{"formula": "Pb2AlNbO6", "sg": "Fm-3m", "case": "uniaxial ε_[110] = +2.4%, ε⊥ = 0", "xc": "optB88-vdW", "calculated smallest direct gap [eV]": 2.586}